crystal, symmetry, case, functional, remark, result
NiAuAl₄, #156, -, HSE, doubtful: it includes the strain energy of another functional's geometry, E_form -0.24 eV per atom
Ag₂CuAl₃, #123, lattice fixed to that of Rh₂CuAl₃, LDA, -, theoretical electronic band gap 0.00 eV
Pb2SeS, P-4m2, -, SevenNet-0 (machine-learned potential), -, V/N 38.0 A^3/atom
GdRhGa, #189, -, GGA-PBEsol, -, net magnetization 2.36 μ_B/atom
LiCaCl₃, #36, sheared by +3.38% between the [001] and [010] axes, HSE06+D3, -, avg. NN distance rNN 2.456 angstrom; shortest Cl–neighbor distance in the first coordination shell 2.340 angstrom; d_max from Cl to its first coordination shell 2.770 angstrom
cubic barium nickelate, -, lattice fixed to that of SrNiO₃, r²SCAN, -, avg. NN distance rNN 2.059 angstrom; ⟨d⟩ from the Ba site to its 12 NNs 2.689 angstrom
Ti₄S₂Se₅Te, #156, lattice fixed to that of Zr₄S₂Se₅Te, r2SCAN+D3(BJ), -, avg. NN distance rNN 2.581 angstrom; ⟨d⟩ from the Ti site to its 6 NNs 2.605 angstrom
Ni₂TaAl, #123, -, RPA@r2SCAN, -, E_form -0.39 eV per atom
Ta₂WS₄Te₂, #156, -, LDA, -, N(E) within ~0.2 eV of EF 0.733 states/eV per atom
Hf₃V₄N₇, #12, -, GGA-PBEsol, -, min. optical phonon freq. at Γ (imag. as negative) 82.18 cm⁻¹
Cs2CrF4, I4/mmm, -, HSE, not the ground state, E_form -2.81 eV per atom
AlB₅N₅As, #187, -, r2SCAN+rVV10, -, reflectance at 589 nm 18.32 %; refractive index at 589 nm 2.372; extinction coefficient at 589 nm 0.495; refractive index at 193 nm 1.751; extinction coefficient at 193 nm 0.660
Pt₂Ta₂SSe₇, #156, -, HSE06+D3(BJ), doubtful: it includes the strain energy of another functional's geometry, E_form -0.65 eV per atom
Al₂GaPAs₂, #44, sheared by +6.75% between the [100] and [001] axes, GGA-PBEsol, doubtful: the differences between the cells may be largely numerical noise or rounding, conduction-band effective mass 0.32 mₑ
Ag2Cu3PdSn2, Pm, -, LDA, -, theoretical electronic band gap 0.00 eV
CuMn₂O₄ (copper manganite), #227, uudd state, WC, -, net magnetization 0.00 μ_B/atom
Mo₂W₇, #164, -, GGA-PBEsol, -, N(E) within ~0.2 eV of EF 0.495 states/eV per atom
PbSb3, R-3m, -, HSE, -, theoretical electronic band gap 0.00 eV
VInO₃, #194, -, r²SCAN, -, E_form -1.97 eV per atom
ZrPtGe₂, #129, -, GGA-PBEsol, -, N(E) within ~0.2 eV of EF 0.488 states/eV per atom
LaZnGa, #46, -, r2SCAN+SOC, -, E_form -0.60 eV per atom
CdI2-type nickel dioxide, -, "+3% [0001] uniaxial strain, lateral dimensions fixed", mTASK, -, directional harmonic mean hole mass ⟨1/mh*⟩⁻¹ 3.116 mₑ
AgAlP₂SeS₅, #1, -, PET-MAD-S 1.6+D3(BJ) (machine-learned potential), -, V/N 20.6 A^3/atom
AuInGeSe2S2, C2, +1.6% uniaxial strain along [100], LDA, -, conduction-band effective mass 0.12 mₑ